Computed values

1. K3NpO4 (P2/c): HSE06 calculated smallest valence-to-conduction band separation at the same k-point 3.17 eV